When YScCSe (space group P-3m1, No. 164) is calculated with DFT-LDA, the calculated energy gap is 0.00 eV.
We ran HSE on TiSnO4 (space group I-4m2, No. 119) (under biaxial strain of +3% in the (001) plane) and found that its calculated energy gap is 3.74 eV.